First-principles data

ordered Cd₀.₅Zn₀.₅TiO₃ in R3, (0001) plane strained biaxially by +0.5%
functional: DFT (PBEsol)
lattice strain perpendicular to the (0001) planes: -0.474 %

ordered Sn₀.₂₅Ge₀.₅Si₀.₂₅O₂ in Immm, uniaxial strain ε = +3% along [001]
functional: PBE+D3
CBM effective mass: 0.25 m_e

Al₂NP in P4̄m2, lattice fixed to that of Ga₂NP
functional: PET-MAD-S 1.6 (machine-learned potential)
Voigt–Reuss–Hill shear modulus: 69.30 GPa
modulus of elasticity (Hill average): 172.7 GPa
elastic stiffness coefficient c11: 215.2 GPa
elastic stiffness coefficient c12: 45.26 GPa
elastic stiffness coefficient c13: 87.66 GPa
elastic stiffness coefficient c33: 149.9 GPa

K₂PbZnAs₂ in P6̄m2
functional: DFT (r2SCAN)
average volume per atom: 31.5 A^3/atom